Simulation summary

| Crystal | System | Theory | Remark | Result |
|---|---|---|---|---|
| monoclinic hafnium dioxide | substitutional magnesium on the hafnium site neighboring substitutional tungsten on the hafnium site, in its lowest form at each charge | hybrid DFT (HSE06) | the supercell may bias an open shell's anisotropy; not checked against measurements | ε(-1/-2) − E_VBM at ΔV/V = -1.5% (hydrostatic) 4.065 eV; ε(-1/-2) − E_VBM at ΔV/V = +1.5% (hydrostatic) 3.949 eV; defect level E(-1/-2) − E_v, (001) biaxial strain of -2% 4.205 eV; defect level E(-1/-2) − E_v, (001) biaxial strain of +2% 3.849 eV; (-1/-2) charge transition level above the VBM at -1% strain under uniaxial stress along [100] 4.063 eV; (-1/-2) charge transition level above the VBM at +1% strain under uniaxial stress along [100] 3.935 eV |
| amorphous In-Ga-Zn oxide (In:Ga:Zn = 5:1:6) | O atom (bonded to 1 In and 3 Zn; 2.78 Å from the defect) at an O vacancy with one H 2.0 Å away (charge -1; as H on metal; the missing O was bonded to 1 In, 1 Ga and 1 Zn; the metals nearest to the vacant site are Zn at 1.6 Å, Ga at 1.7 Å, In at 2.3 Å, Zn at 3.4 Å and In at 3.4 Å) | DFT (r2SCAN) | not checked against measurements; a learned potential made the glass; it may ionize in a larger cell; metals trap two of the electrons, and in HSE06 such forms are almost never as stable as charge +1; without the cell's charged background, about 0.2 eV higher per unit of positive charge; with the core hole its sign may differ | O 1s BE shift (initial state only) vs. mean O BE of the defect-free film 0.06 eV; initial-state oxygen 1s core-electron binding energy minus that of the same atom without the defect -0.17 eV |
| the reaction AlH3(N(CH3)3)* → AlH2(N(CH3)3)* + H* on Al/Sc-terminated Al3Sc(111) precovered with 5.2 I per nm² | 1.16 nm² cell | optB88-vdW//rev-vdW-DF2 | the same calculation in rev-vdW-DF2 missed its lab check on clean surfaces' barriers | TS energy vs. gas-phase reactant -1.04 eV |
| clean rutile TiO₂(110) | ordered monolayer of the sulfonic acid C12H26O3S (R-SO3H → RSO3* + H*, R = dodecyl, H* on a surface anion) | BEEF-vdW on rev-vdW-DF2 geometries | not checked against measurements; sensitive to the slab's thickness; a small difference, which magnifies errors; at one density or more, not every molecule is bonded to the surface; at one density or more, protons moved, so the layer isn't quite the equation's product | differential reaction energy per molecule from 3.49 to 5.23 molecules/nm² (negative = favorable) -0.8 eV |